First-principles data

NbSi2 (niobium disilicide) (space group P6222, hexagonal), copper-on-niobium substitution (CuNb), rich limits from the elemental reference phases or the onset of spontaneous vacancy formation, neglecting secondary compound phases by PBEsol on r2SCAN geometries (remark: not checked against measurements) => heat of solution of bulk copper at the Nb-rich limit 3.29 eV, heat of solution of bulk copper at the Si-rich limit 1.31 eV
an extra Nb atom in amorphous Ta39Al14N47, relaxed from the largest voids, mean over sites by RPBE on r2SCAN geometries (remark: not checked against measurements; a learned potential made the glass) => insertion energy relative to bulk Nb 1.13 eV
an extra Ge atom in amorphous SiOCN with 11% H, charge +1, Fermi level at mid-gap, mean over cells' lowest sites by DD-PBE0 on r2SCAN geometries (remark: not checked against measurements; the glass is a bond-switching model) => solution energy relative to an isolated Ge atom -1.21 eV
TiAlN2 (space group I41/amd), He trapped at a vacancy of N, He next to 2 Ti and 1 Al and 3 N, including the vacancy's formation, He taken from He gas, removed N referred to the pure element by PBEsol on rescaled r2SCAN geometries (remark: not checked against measurements) => heat of solution without zero-point correction 7.33 eV, solution energy including r2SCAN zero-point energy 7.46 eV
V2AlC (vanadium aluminum carbide) (space group P63/mmc, hexagonal), silver-on-carbon substitution (Ag_C) by r²SCAN (remark: not checked against measurements) => dissolution energy of Ag with bulk Ag and diamond as reference states 8.16 eV
Ta2N (ditantalum nitride) (space group P-31m, trigonal), zinc-on-tantalum substitution (ZnTa), rich limits from the elemental reference phases or the onset of spontaneous vacancy formation, neglecting secondary compound phases by PBEsol on r2SCAN geometries (remark: not checked against measurements) => heat of solution of bulk zinc at the Ta-rich limit 2.38 eV, heat of solution of bulk zinc at the N-rich limit 0.79 eV
HfB2 (hafnium diboride) (space group P6/mmm, hexagonal), carbon interstitial (C_i), most favorable site, C 2-fold coordinated to B, μ_C referenced to CH4 consumed and H2 formed by r²SCAN (remark: not checked against measurements) => heat of solution without zero-point correction 6.63 eV, ZPE-corrected solution energy 6.12 eV
TiC (titanium carbide) (space group Fm-3m, cubic), iridium-on-titanium substitution (IrTi) by PBEsol on r2SCAN geometries (remark: not checked against measurements) => heat of solution of iridium (references: bulk Ir and bulk Ti) 3.60 eV
Ti2AlC (space group P63/mmc), Ni on Al's site by PBEsol on r2SCAN geometries (remark: not checked against measurements) => heat of solution of nickel (references: bulk Ni and bulk Al) 1.54 eV
added Ga atom in a-Ru50Ti50, largest interstitial voids as initial sites, relaxed, arithmetic mean over sites by RPBE on r2SCAN geometries (remark: not checked against measurements; a learned potential made the glass) => insertion energy relative to bulk Ga -0.43 eV, solution energy at the transition state of the lowest-barrier hop (bulk Ga reference) 0.70 eV
SiBCN glass (H atomic fraction 8%, model stoichiometry Si28B24N54C8H10), one Xe atom, most stable location in one simulation box, center-to-nearest-atom distance in undisturbed glass: 3.09 Å, shortest contact: Xe···H 3.10 Å by r2SCAN on r2SCAN+rVV10 geometries (remark: not checked against measurements; the glass is a bond-switching model) => gas insertion energy E_ins (w.r.t. the free gas, negative for binding) -0.12 eV
glassy InGaZnO4, one Ne atom, most stable location in one simulation box, center-to-nearest-atom distance in undisturbed glass: 2.09 Å, shortest contact: Ne···O 2.42 Å by PBE0-D3(BJ) on r2SCAN+rVV10 geometries (remark: not checked against measurements; a learned potential made the glass) => gas insertion energy E_ins (w.r.t. the free gas, negative for binding) 0.66 eV
Ta2AlC (space group P63/mmc, hexagonal), osmium-on-carbon substitution (OsC) by r²SCAN (remark: not checked against measurements; the whole cell distorts, so it may depend on the cell's size) => dissolution energy of Os with bulk Os and diamond as reference states 6.02 eV
added B atom in a-TiN, largest interstitial voids as initial sites, relaxed, arithmetic mean over sites by r²SCAN (remark: not checked against measurements; a learned potential made the glass; an estimate, as the glass settled further at some sites) => insertion energy relative to bulk B 0.66 eV
ZrSi2 (zirconium disilicide) (space group Cmcm, orthorhombic), iridium-on-zirconium substitution (IrZr), rich limits from the elemental reference phases or the onset of spontaneous vacancy formation, neglecting secondary compound phases by RPBE on r2SCAN geometries (remark: not checked against measurements) => heat of solution of bulk iridium at the Zr-rich limit 2.10 eV, heat of solution of bulk iridium at the Si-rich limit 0.44 eV
zirconium boride (ZrB2) (space group P6/mmm, no. 191), zinc dopant on a boron site by r²SCAN (remark: not checked against measurements; may not be converged with the cell's size) => heat of solution of zinc (references: bulk Zn and bulk B) 2.77 eV